Simulation summary

## 4H-SiC (P63mc), vacancy of Si, 4H polytype, charge -2, spin 1, on the quasi-cubic site of Si, about Cs symmetry, nucleus: C with 4 Si at 1.88 to 1.89 Å, 3.13 Å from the atom with the most spin
DD-PBE0 on HSE06 geometries results
remark: not fully relaxed
isotropic ¹³C hyperfine coupling constant: -8.49 MHz
dipolar ¹³C hyperfine coupling constant T (A∥ = a_iso + 2T): -1.06 MHz
spin density integrated over the atom's Voronoi cell: 0.040 electrons